{"compound": "tetragonal Na1 O4 P1 Pt1", "space_group": "I4/mcm", "method": "DFT-PBEsol", "remark": "doubtful", "hole effective mass mh* harmonically averaged over directions [m_0]": 4.749}
{"compound": "monoclinic Be1 Mg2 S3", "space_group": "Cc", "method": "r²SCAN+D3(BJ)", "average volume per atom [Å³/atom]": 19.3}
{"compound": "rhombohedral F2 K1", "space_group": "R3̄m", "method": "DD-r²SCANH", "calculated lowest direct bandgap [eV]": 4.787}
{"compound": "tetragonal Al3 Ga1 Rh4", "space_group": "P4/mmm", "method": "MACE-MPA-0 (machine-learned potential)", "elastic constant C44 [GPa]": 108.3, "VRH Poisson's ratio": 0.297, "longitudinal acoustic velocity (polycrystalline average) [km s⁻¹]": 6.167, "polycrystalline transverse sound velocity [km s⁻¹]": 3.311, "θD from elastic constants [K]": 461.1}
{"compound": "tetragonal As4 Cd2 Si1 Sn1", "space_group": "I4̄2m", "system": "under uniaxial strain of +3.6% in the [100] direction", "method": "MACE-MPA-0 (machine-learned potential)", "strain-induced change in total energy [meV atom⁻¹]": 3.433, "uniaxial normal stress (compression negative) [GPa]": 1.174}
{"compound": "LaAuGa2", "space_group": "R-3m", "system": "-3% biaxial strain in the (0001) plane", "method": "r²SCAN+SOC", "mean density of states in a window of roughly ±0.2 eV centred on EF [states/eV per atom]": 0.460, "mean Fermi speed [10⁵ m/s]": 5.954, "strain-induced change in total energy [meV atom⁻¹]": 22.93, "⟨σ∥⟩ (tension positive) [GPa]": -5.813}
{"compound": "rhombohedral La2 O6 Sn1 Sr1", "space_group": "R3̄", "method": "DFT-PBEsol", "elastic constant C13 [GPa]": 39.33, "elastic constant C33 [GPa]": 137.9, "elastic constant C44 [GPa]": 38.19, "VRH Poisson's ratio": 0.284, "longitudinal acoustic velocity (polycrystalline average) [km s⁻¹]": 5.058, "polycrystalline transverse sound velocity [km s⁻¹]": 2.777}
{"compound": "HfPd", "space_group": "P4/nmm", "method": "r²SCAN+SOC", "mean density of states in a window of roughly ±0.2 eV centred on EF [states/eV per atom]": 0.758}
{"compound": "orthorhombic Cu5 W1", "space_group": "Cmmm", "method": "DFT-PBEsol", "average volume per atom [Å³/atom]": 12.2}
{"compound": "tetragonal Mg1 Sc1 Zr1", "space_group": "I4mm", "method": "HSEsol", "average volume per atom [Å³/atom]": 23.0}
{"compound": "Ba6NaCd2In3", "space_group": "Immm", "system": "+2% biaxial strain in the (010) plane", "method": "PET-OMAD-S (machine-learned potential)", "lowest Γ-point phonon frequency excluding acoustic modes (imaginary reported as negative) [cm-1]": 13.30}
{"compound": "cubic Be3 Hg1 Te4", "space_group": "P4̄3m", "method": "DFT-PBEsol", "formation enthalpy [eV atom⁻¹]": -0.24}
{"compound": "tetragonal Bi1 Sb1 Tl2", "space_group": "I4̄2d", "method": "DFT-PBEsol", "remark": "without LO-TO splitting", "ω_max(Γ) [cm-1]": 141}
{"compound": "tetragonal Pt2 Zr1", "space_group": "I4/mmm", "method": "DFT-PBEsol", "lowest Γ-point phonon frequency excluding acoustic modes (imaginary reported as negative) [cm-1]": 87.14}
{"compound": "tetragonal Cu1 O2 Sc1", "space_group": "P4̄2₁m", "method": "DFT-r2SCAN", "volumetric mass density [g/cm^3]": 5.354, "average nearest-neighbor distance ⟨dNN⟩ [Å]": 2.046, "unit-cell edge length a [Å]": 5.206, "unit cell dimension c [Å]": 3.216, "mean distance d_avg of the 5 nearest atoms from the O site [Å]": 2.125}
{"compound": "AgIn2PS2", "space_group": "I-4m2", "method": "DFT-HSE06", "remark": "doubtful: it includes the strain energy of another functional's geometry", "formation enthalpy [eV atom⁻¹]": -0.46}